Computed values

Calculations on Hf substituting for Nb (5-fold site) in γ-Nb4N3 (space group I4/mmm) (1 in 20) with r2SCAN+SOC yield a substitution energy of -1.17 eV. Calculations on Co substituting for Al in 2H-CuAlO2 (space group P63/mmc) (1 in 8) with HSE06 yield a substitution energy of 4.24 eV. Calculations on a N atom occupying an O lattice site (6-fold site) in orthorhombic La$_2$CoO$_4$ (1/16 substitution) with PBEsol yield a substitution energy of 2.75 eV. With HSE06, we obtain for a P atom occupying a Te lattice site (site 1 of 2) in In$_4$BiTe$_3$ (space group I4/mmm, No. 139) (1/12 substitution) a substitution energy of 0.92 eV. Calculations on Fe substituting for Ir in MoIr3 (space group P63/mmc) (1 in 18) with PET-OMat-S (machine-learned potential) yield a substitution energy of 0.33 eV. With HSE06, we obtain for Zn substituting for Ge in Ni2Ge (space group P63/mmc) (1 in 12) a substitution energy of 0.44 eV. Calculations on a Ga atom occupying a Cu lattice site in SrCu$_3$O$_4$ (space group Pm-3n, No. 223) (1/12 substitution) with MACE-MPA-0 (machine-learned potential) yield a substitution energy of -1.89 eV. With optB88-vdW, we obtain for a Sn atom occupying a Sb lattice site in Sc$_4$CuC$_2$Sb (space group P-6m2, No. 187) (1/4 substitution) (remark: doubtful: it includes the strain energy of another functional's geometry) a substitution energy of 0.38 eV. Calculations on Co substituting for Cr (site 2 of 2) in Cr2WMoC4 (space group Pmm2) (1 in 8) with r2SCAN yield a substitution energy of 1.70 eV. With r2SCAN+rVV10, we obtain for an I atom occupying a Se lattice site (7-fold site) in Rb$_2$SrSn$_2$Se$_4$ (space group C2/m, No. 12) (1/12 substitution) (remark: doubtful: it includes the strain energy of another functional's geometry) a substitution energy of 0.55 eV. With PBEsol, we obtain for a Pb atom occupying a Sc lattice site (site 1 of 2) in Sc$_3$InO$_6$ (space group R-3, No. 148) (1/12 substitution) a substitution energy of 7.78 eV. Calculations on an In atom occupying a Ti lattice site in Ti$_2$Ag (space group I4/mmm, No. 139) (1/18 substitution) with HSE06 yield a substitution energy of 0.04 eV. With optPBE-vdW, we obtain for a Sn atom occupying an In lattice site (site 3 of 4) in LaY$_2$In$_9$ (space group P4/mmm, No. 123) (1/18 substitution) (remark: doubtful: it includes the strain energy of another functional's geometry) a substitution energy of -0.07 eV. Calculations on a Nb atom occupying an Ir lattice site in Ca$_4$IrO$_6$ (space group R-3c, No. 167) (1/4 substitution) with r2SCAN+rVV10 yield a substitution energy of -6.71 eV. Calculations on Ga substituting for Si in La2InSi2 (space group P4/mbm) (1 in 12) with r2SCAN+SOC (remark: doubtful: it includes the strain energy of another functional's geometry) yield a substitution energy of 0.06 eV. With r2SCAN, we obtain for a Be atom occupying a Co lattice site in inverse Heusler Fe$_2$CoGe (1/8 substitution) a substitution energy of 0.62 eV. With HSE06, we obtain for a Bi atom occupying a vanadium lattice site in strontium orthovanadate (Sr$_3$V$_2$O$_8$) (space group R-3m, No. 166) (1/4 substitution) a substitution energy of 8.63 eV. Calculations on a Mn atom occupying an Ag lattice site (3-fold site) in Ag$_5$Bi$_2$O$_6$ (space group P-31m, No. 162) (1/15 substitution) with r2SCAN yield a substitution energy of -3.43 eV. Calculations on a Sb atom occupying a Ge lattice site (site 2 of 3) in ordered NbWGe$_{1.5}$Si$_{2.5}$ (space group Pmm2, No. 25) (1/6 substitution) with PET-OMAD-S (machine-learned potential) yield a substitution energy of 1.02 eV. Calculations on a Se atom occupying a Si lattice site in thortveitite-type lutetium pyrosilicate (1/6 substitution) with MACE-MPA-0 (machine-learned potential) yield a substitution energy of 7.64 eV. Calculations on a Cd atom occupying a Ga lattice site (site 1 of 4) in InGa$_4$NAs$_4$ (space group R3m, No. 160) (1/16 substitution) with PET-OMat-S (machine-learned potential) yield a substitution energy of 1.11 eV. With r2SCAN+rVV10, we obtain for a Sb atom occupying a Ge lattice site (site 1 of 2) in Al$_2$Ge$_2$O$_7$ (space group P2$_1$/m, No. 11) (1/8 substitution) a substitution energy of 2.71 eV. Calculations on Ga substituting for Sb in La5Sb3 (space group P63/mcm) (1 in 12) with PET-OMat-S (machine-learned potential) yield a substitution energy of 1.73 eV. With r2SCAN, we obtain for a S atom occupying a Cl lattice site in RbNbCl$_6$ (space group R-3m, No. 166) (1/24 substitution) (remark: doubtful: it includes the strain energy of another functional's geometry) a substitution energy of 2.59 eV. With PET-OMAD-S (machine-learned potential), we obtain for Te substituting for P (site 3 of 7) in Ga6Al2NP7 (space group R3m) (1 in 21) a substitution energy of 0.56 eV. Calculations on a S atom occupying an As lattice site (next to 4 Ga) in ordered Ga$_{2.5}$Al$_{1.5}$N$_3$As (space group P3m1, No. 156) (1/6 substitution) with r2SCAN+SOC yield a substitution energy of -2.32 eV. Calculations on an Al atom occupying a Pt lattice site (next to 8 Cu and 4 Pt) in Pt$_5$PdCu$_6$ (space group P2/m, No. 10) (1/10 substitution) with r2SCAN (remark: doubtful: it includes the strain energy of another functional's geometry) yield a substitution energy of -1.89 eV. Calculations on a Zn atom occupying an In lattice site (site 2 of 2) in ordered In$_{0.875}$Al$_{0.125}$As (space group I-4m2, No. 119) (1/14 substitution) with PET-OMAD-S+D3(BJ) (machine-learned potential) yield a substitution energy of 0.33 eV. Calculations on a S atom occupying a Se lattice site in In$_3$Se$_4$ (space group P-43m, No. 215) (1/16 substitution) with PBEsol yield a substitution energy of -0.07 eV. Calculations on a Cr atom occupying a Mo lattice site (site 2 of 2) in Mo$_2$Ru$_3$Co$_3$ (space group P-6m2, No. 187) (1/6 substitution) with r2SCAN yield a substitution energy of 0.76 eV. Calculations on an As atom occupying a Si lattice site in half-Heusler LiAlSi (1/16 substitution) with PBEsol yield a substitution energy of -0.42 eV. Calculations on a Pt atom occupying an Ir lattice site in Ca$_2$IrNiO$_6$ (space group C2/m, No. 12) (1/4 substitution) with PBEsol (remark: doubtful) yield a substitution energy of 0.85 eV.